DFT results

Calculations on Sr₂MnReSi₂ in P-4m2 with DFT-PBEsol (remark: doubtful: the cell and its end members may not have kept one structure) yield a mixing energy relative to SrMnSi and SrReSi in the P4/nmm structure of -13.16 meV per atom. Calculations on Sr₄Mn₃ReSi₄ in I-42m with r²SCAN+rVV10 (remark: doubtful: the cell and its end members may not have kept one structure) yield a mixing energy relative to SrMnSi and SrReSi in the P4/nmm structure of -65.28 meV per atom.